DFT results

compound; symmetry; system; theory; remark; result
zincblende CdTe; F-43m, #216; point defect Fe_Cd; r2SCAN+rVV10 with HSE06 band edges; this method missed its lab check; "highest thermodynamically stable charge state 1 e; lowest stable net charge 0.00 e"
monoclinic ZrO2; P21/c; Se on O's site, on the 4e site with 3 Zr + 1 O neighbours at a mean 2.21 Å; r2SCAN with HSE06 band edges; a further charge may be stable; highest thermodynamically stable charge state 6 e
anatase TiO2; I41/amd; Ta on Ti's site; r2SCAN with HSE06 band edges; "a further charge may be stable; this method missed its lab check"; "highest thermodynamically stable charge state 1 e; lowest stable net charge 0.00 e"
cubic BAs; F-43m; F on As's site; DD-RSH-CAM; -; "highest thermodynamically stable charge state 1 e; lowest stable net charge -1 e"
zinc-blende InSb; F-43m; Fe on In's site; HSE; "a further charge may be stable; this method missed its lab check"; "highest thermodynamically stable charge state 0.00 e; lowest stable net charge -1 e"
CN4Si2; Aea2, #41; point defect Cl_i; HSE; "a lower state may be missing; this method missed its lab check"; "highest thermodynamically stable charge state 1 e; lowest stable net charge -1 e"
zincblende SeZn; F-43m, #216; point defect Si_Zn; r2SCAN with HSE06 band edges; a further charge may be stable; "highest thermodynamically stable charge state 2 e; lowest stable net charge 0.00 e"
α-GeSe; Pnma, #62; point defect Si_Se; DD-RSH-CAM; a further charge may be stable; "highest thermodynamically stable charge state 0.00 e; lowest stable net charge -2 e"
diamond-cubic Ge; -; point defect Re_Ge; DD-RSH-CAM; "a further charge may be stable; this method missed its lab check"; "highest thermodynamically stable charge state 0.00 e; lowest stable net charge -1 e"
3C-CSi; -; point defect Mo_i; HSE; "a lower state may be missing; a further charge may be stable; this method missed its lab check"; "highest thermodynamically stable charge state 3 e; lowest stable net charge 0.00 e"
Sn_P in free-standing monolayer phosphorene; -; -; HSE; -; "q_max (stable charge states) 0.00 e; lower end of the range of stable charges -1 e"
CuAu-ordered AlAs2Ga; -; point defect Sb_Al, chemically ordered alloy; DD-RSH-CAM; -; highest thermodynamically stable charge state 2 e
beta-Ga2O3; -; point defect Sn_Ga, 4i site, CN = 6 (O), mean d = 2.00 Å; DD-RSH-CAM; this method missed its lab check; "highest thermodynamically stable charge state 1 e; lowest stable net charge 0.00 e"
O6Pb2TiZr; R3m, #160; point defect Ru_Ti; DD-RSH-CAM; a charge may not be stable; highest thermodynamically stable charge state 3 e
GeSi3; P-4m2, #115; point defect Sr_Ge, chemically ordered alloy; HSE; this method missed its lab check; highest thermodynamically stable charge state 1 e
B-O5Ta2; -; point defect S_O, 4e site, 2-fold Ta coordination, ⟨d⟩ = 1.91 Å; r2SCAN with HSE06 band edges; a further charge may be stable; "highest thermodynamically stable charge state 6 e; lowest stable net charge 0.00 e"
HfO4Zr; P21, #4; point defect C_Zr, chemically ordered alloy; HSE; "the carriers may be the host's own; a charge may not be stable; a further charge may be stable"; "highest thermodynamically stable charge state 4 e; lowest stable net charge -4 e"
AsIn4P3; P-43m, #215; point defect F_i, chemically ordered alloy; DD-RSH-CAM; "a lower state may be missing; a further charge may be stable; this method missed its lab check"; "highest thermodynamically stable charge state 1 e; lowest stable net charge -1 e"
ZnInGaO4; R3m; B on In's site; HSE; "the carriers may be the host's own; a charge may not be stable; a further charge may be stable"; highest thermodynamically stable charge state 2 e
wurtzite InN; P63mc, #186; point defect F_i; r2SCAN with HSE06 band edges; "a lower state may be missing; this method missed its lab check"; "highest thermodynamically stable charge state 0.00 e; lowest stable net charge -1 e"
zincblende CdS; F-43m, #216; point defect Ru_Cd; HSE; -; "highest thermodynamically stable charge state 2 e; lowest stable net charge 0.00 e"
trigonal Te; P3121; Br on Te's site; r2SCAN+rVV10 with HSE06 band edges; this method missed its lab check; highest thermodynamically stable charge state 1 e
cubic diamond (C); -; point defect Cl_i; DD-RSH-CAM; "a lower state may be missing; this method missed its lab check"; "highest thermodynamically stable charge state 1 e; lowest stable net charge -1 e"
wurtzite ZnO; P63mc; P on Zn's site; r2SCAN with HSE06 band edges; a further charge may be stable; "highest thermodynamically stable charge state 3 e; lowest stable net charge 2 e"
tetragonal PbTiO3; P4mm; interstitial H; HSE; a lower state may be missing; "highest thermodynamically stable charge state 1 e; lowest stable net charge -1 e"
α-As2Se3; -; point defect Zn_As, 4e site, 3-fold Se coordination, ⟨d⟩ = 2.42 Å; r2SCAN+rVV10 with HSE06 band edges; "a charge may not be stable; a further charge may be stable; this method missed its lab check"; highest thermodynamically stable charge state 3 e
zincblende GaSb; F-43m, #216; point defect P_i; DD-RSH-CAM; "a lower state may be missing; this method missed its lab check"; "highest thermodynamically stable charge state 1 e; lowest stable net charge -1 e"
α-Al2O3; R-3c; Zn on Al's site; HSE; "a lower state may be missing; a further charge may be stable; not checked against measurements"; "highest thermodynamically stable charge state 1 e; lowest stable net charge -1 e"
2H-MoSe2 (monolayer, free-standing), defect: NH2_Se; -; -; dielectric-dependent range-separated hybrid r2SCAN; -; "q_max (stable charge states) 1 e; lower end of the range of stable charges -1 e"
α-N4Si3; P31c, #159; point defect B_i; HSE; "a lower state may be missing; this method missed its lab check"; "highest thermodynamically stable charge state 3 e; lowest stable net charge -3 e"
Sb on Sn's site in free-standing monolayer 1T-SnSe2; -; -; HSE; -; "q_max (stable charge states) 1 e; lower end of the range of stable charges -1 e"
Al2MgO4 spinel; -; point defect Li_Mg; DD-RSH-CAM; "a lower state may be missing; the carriers may be the host's own; a charge may not be stable; a further charge may be stable; this method missed its lab check"; highest thermodynamically stable charge state 1 e